Simulation summary

[SevenNet-l3i5 (machine-learned potential)] MnPdCoFe (space group Pmmm) (remark: doubtful: it relaxed to a cell whose proportions differ from the given one's by over 8%): wavenumber of the lowest-lying optical phonon at the Brillouin zone centre (negative if imaginary) = -83.93 cm^-1
[revPBE] SrVO2Se (space group P4/mmm), on the lattice of SrNbO2Se (remark: doubtful): spin polarisation near the Fermi level = 99.96 %, highest spin magnetic moment among all atomic sites = 1.332 μ_B
[PBEsol] ordered Hf0.25Zr0.75O2 (space group C222): wavenumber of the lowest-lying optical phonon at the Brillouin zone centre (negative if imaginary) = 114.3 cm^-1, one-third of the trace of the high-frequency dielectric tensor = 4.404, directionally averaged long-wavelength refractive index = 2.099
[PBE] ScBiAl2O6 (space group R3), -0.8% uniaxial strain along [1-100]: E(ε) − E(0) = 0.604 meV/atom, uniaxial normal stress (compression negative) = -2.066 GPa